compound	space group	case	functional	remark	result	lab value
CsCl-type AlRu	-	(110) surface, 12.6 Å film	SevenNet-0 (machine-learned potential)	-	surface formation energy 2.39 J/m2	-
GePdPt3Si3	Pm	under +1.5% of biaxial strain in the (100) plane (on the ordered crystal's own axes)	GGA-PBEsol	-	lattice parameter a 5.535 Å; b 3.643 Å; c-axis length 6.086 Å	-
LaRhGe3	I4mm	-	vdW-DF-C09	-	density of states within about 0.2 eV of the Fermi energy 0.314 states/eV per atom	-
TiPdSi2	P21/m	(010) surface, 3.5 Å film	PET-MAD-S 1.6 (machine-learned potential)	-	surface formation energy 1.33 J/m2	-
rutile O2V	-	(001) surface, 7.1 Å film	RPBE	-	work function 4.78 eV	O2V (P21/c): work function 4.81 eV
WO3	P4/nmm	neutral W vacancy, 32-atom cell, W-rich	GGA-PBE	-	energy of formation 18.33 eV	-
Mg3ZnO4	Pm-3m	-	GGA-PBEsol	-	volume 9.5 Å³ per atom	-
TaNb3N4	Imm2	(100) surface, 5.9 Å film	r²SCAN	-	work function 3.86 eV	-
GaS	R3m	isolated sheet, 3 layers	PBE+D3(BJ)	-	IP 5.78 eV	GaS (P63/mmc): ionisation energy 6.5 eV
ordered Cd0.5Zn0.5S	R3m	(11-20) surface, 6.0 Å film	WC	-	surface formation energy 0.54 J/m2	-
Al2FeMnSn2	P-4m2	(001) surface, 12.0 Å film	GGA-PBEsol	-	computed energy band gap 0.00 eV	-
HfSiTa	Ima2	-	SevenNet-l3i5 (machine-learned potential)	-	polycrystalline shear modulus in the Voigt-Reuss-Hill approximation 63.48 GPa; isotropic Young's modulus in the Voigt–Reuss–Hill (VRH) scheme 168.9 GPa; VRH Poisson's ratio 0.330; polycrystalline longitudinal sound velocity 4.514 km/s; transverse elastic wave velocity in the polycrystal 2.272 km/s; Debye temperature from elastic wave velocities 292.5 K	-
Bi3SbTe6	Cm	-	r2SCAN+D3(BJ)	-	volume 34.4 Å³ per atom	-
ordered Mg0.5Zn0.5S0.5Se0.5	P3m1	(11-20) surface, 6.1 Å film	PBE+U	-	IP 6.10 eV	-
CoPd	R-3m	(10-10) surface, 6.2 Å film	r2SCAN+rVV10	-	work function 4.81 eV	-
Hf2S3Se3Ti	P3m1	-	PBE+D3(BJ)	-	B0 39 GPa	-
ordered W0.5Mo0.5Te2	Pm	isolated sheet, 2 layers	GGA-PBEsol	-	density of states within about 0.2 eV of the Fermi energy 0.221 states/eV per atom	-
CdHg3S3Se3Zn2	P31m	(10-10) surface, 6.2 Å film	GGA-PBEsol	-	conduction band minimum below the vacuum level 4.23 eV	-
LiTi3S6	P-3m1	neutral Li-on-S antisite (site 3 of 3), 40-atom cell	GGA-PBEsol	-	density of states within about 0.4 eV of the Fermi energy 0.437 states/eV per atom	-
Hf3S5Se	P31m	-	revPBE	doubtful: it includes the strain energy of another functional's geometry	heat of formation -1.45 eV atom⁻¹	-
HfRu	-	film, in (110) orientation,, about 9 Å thick	vdW-DF-cx	-	density of states within about 0.2 eV of the Fermi energy 0.615 states/eV per atom	-
As2BaCo2	I4/mmm	(101) surface, 11.1 Å film	GGA-PBEsol	-	density of states within about 0.2 eV of the Fermi energy 0.830 states/eV per atom	-
ordered Sc0.125Al0.875N	Cm	Hg at the Al position (site 3 of 5), 14.3% Hg	r2SCAN+rVV10	-	net μ_spin per cell 1 Bohr magnetons; largest on-site spin moment 0.211 Bohr magnetons	-
Ni3Si	P4/mmm	under +2% of biaxial strain in the (001) plane	GGA-PBEsol	-	density of states within about 0.4 eV of the Fermi energy 0.526 states/eV per atom	-